Computed values

r2SCAN with HSE06 band edges predicts that a H(i) center in Be3 Te4 Zn1 (No. 215) has a (+/−) thermodynamic transition level above the valence band edge of 0.75 eV and a (+/−) thermodynamic transition level below the conduction band edge of 1.96 eV.
r²SCAN gives the (112) surface of LaCuGa3 (I4mm) (ending in Ga over LaGa2) a workfunction of 3.9 eV.
r²SCAN gives the (100) surface of Al1 Ge1 Pd5 (No. 123) (terminated by Pd3Ge over Pd2Al and, on the other side, terminated by Pd2Al over Pd3Ge) a surface energy averaged over both terminations of 1.51 J m-2 and a tensile surface stress averaged over both faces and all in-plane directions of 1.4 N/m.
HSE06 gives the (001) surface of Na1 P15 (No. 2) (terminated by P over 2 P, 2 P, P and P, from the bulk band edges) an electron affinity (EA) of 3.8 eV.